Simulation summary

Ba3 O12 U4 in C2/m, #12 by r²SCAN+U -> barium 5p occupation number per atom 5.9, centroid of the occupied Ba 5p PDOS (E_VBM = 0) -13.23 eV, uranium 6d occupation number per atom 1.5, centroid of the occupied U 6d PDOS (E_VBM = 0) -4.96 eV, uranium 5f occupation number per atom 2.7, centroid of the occupied U 5f PDOS (E_VBM = 0) -2.06 eV
Cs2PtBr2F4 in I4/mmm by r²SCAN+rVV10 -> cesium 5p occupation number per atom 6.0, centroid of the occupied Cs 5p PDOS (E_VBM = 0) -6.34 eV, platinum 5d occupation number per atom 7.7, centroid of the occupied Pt 5d PDOS (E_VBM = 0) -3.28 eV, bromine 4p occupation number per atom 5.4, centroid of the occupied Br 4p PDOS (E_VBM = 0) -1.40 eV
Ti6CuSb2 in P-62m by r²SCAN -> titanium 3d occupation number per atom 3.0, occupied Ti 3d band centre relative to E_F -1.38 eV, copper 3d occupation number per atom 9.5, occupied Cu 3d band centre relative to E_F -3.98 eV, antimony 5s occupation number per atom 1.5, occupied Sb 5s band centre relative to E_F -10.44 eV
TiCoNiGe in I-4m2 by r²SCAN -> germanium 4s occupation number per atom 1.4, occupied Ge 4s band centre relative to E_F -10.23 eV, germanium 4p occupation number per atom 3.3, occupied Ge 4p band centre relative to E_F -4.54 eV
As3 Ge1 P2 Sc6 in C2/m, #12 by r²SCAN -> scandium 3d occupation number per atom 1.8, germanium 4s occupation number per atom 1.5, occupied Ge 4s band centre relative to E_F -7.92 eV, germanium 4p occupation number per atom 3.2, occupied Ge 4p band centre relative to E_F -1.42 eV, arsenic 4s occupation number per atom 1.6
cesium titanium trichloride in C2/m, #12 by r²SCAN+U+rVV10 -> cesium 5p occupation number per atom 6.0, centroid of the occupied Cs 5p PDOS (E_VBM = 0) -8.97 eV, titanium 3d occupation number per atom 2.7, centroid of the occupied Ti 3d PDOS (E_VBM = 0) -1.71 eV, chlorine 3p occupation number per atom 5.6, centroid of the occupied Cl 3p PDOS (E_VBM = 0) -4.46 eV
Rb4LaNp3Se8 in R-3m by r²SCAN+rVV10 -> neptunium 5f occupation number per atom 4.2, centroid of the occupied Np 5f PDOS (E_VBM = 0) -0.50 eV, selenium 4p occupation number per atom 4.8, centroid of the occupied Se 4p PDOS (E_VBM = 0) -2.61 eV
Ge1 La1 Pd3 in Cmcm, #63 by r²SCAN -> lanthanum 5d occupation number per atom 1.9, occupied La 5d band centre relative to E_F -2.78 eV, lanthanum 4f occupation number per atom 0.2, occupied La 4f band centre relative to E_F -2.29 eV, palladium 4d occupation number per atom 9.3, occupied Pd 4d band centre relative to E_F -3.31 eV
zirconium disilicide in Cmmm, #65 by r²SCAN -> zirconium 4d occupation number per atom 3.3, occupied Zr 4d band centre relative to E_F -3.14 eV, silicon 3p occupation number per atom 2.8, occupied Si 3p band centre relative to E_F -4.02 eV
orthorhombic dichromium boride by r²SCAN -> chromium 3d occupation number per atom 5.1, occupied Cr 3d band centre relative to E_F -2.46 eV, boron 2p occupation number per atom 2.6, occupied B 2p band centre relative to E_F -4.40 eV
C₁₇H₁₆AgClN₂ in P1̄, #2 by r²SCAN+rVV10 -> hydrogen 1s occupation number per atom 0.7, centroid of the occupied H 1s PDOS (E_VBM = 0) -5.84 eV, chlorine 3p occupation number per atom 5.7, centroid of the occupied Cl 3p PDOS (E_VBM = 0) -1.74 eV
Hf1 Mg2 Pt9 in P4/mmm, #123 by r²SCAN -> hafnium 5d occupation number per atom 3.0, occupied Hf 5d band centre relative to E_F -3.79 eV, platinum 5d occupation number per atom 9.0, occupied Pt 5d band centre relative to E_F -3.39 eV
K2TlMoF6 in P21/c by r²SCAN+U -> potassium 3p occupation number per atom 6.0, centroid of the occupied K 3p PDOS (E_VBM = 0) -12.53 eV, thallium 6s occupation number per atom 1.9, centroid of the occupied Tl 6s PDOS (E_VBM = 0) -3.53 eV, thallium 6p occupation number per atom 0.4, centroid of the occupied Tl 6p PDOS (E_VBM = 0) -4.57 eV
C₁₂H₂₆Cl₂N₂O₄Pd in P1̄, #2 by r²SCAN+rVV10 -> carbon 2p occupation number per atom 2.8, centroid of the occupied C 2p PDOS (E_VBM = 0) -5.75 eV, oxygen 2p occupation number per atom 4.5, centroid of the occupied O 2p PDOS (E_VBM = 0) -3.93 eV, chlorine 3p occupation number per atom 5.6, centroid of the occupied Cl 3p PDOS (E_VBM = 0) -2.15 eV
ordered TlIn₀.₅Al₀.₅Se₂ in C2, #5 by r²SCAN+rVV10 -> aluminum 3p occupation number per atom 1.7, selenium 4p occupation number per atom 4.6, centroid of the occupied Se 4p PDOS (E_VBM = 0) -2.21 eV
Cr1 Nb1 S1 Se4 in P2₁/m, #11 by r²SCAN+rVV10 -> chromium 3d occupation number per atom 4.8, occupied Cr 3d band centre relative to E_F -2.07 eV, niobium 4d occupation number per atom 4.0, selenium 4p occupation number per atom 4.3, occupied Se 4p band centre relative to E_F -3.22 eV, sulfur 3p occupation number per atom 4.5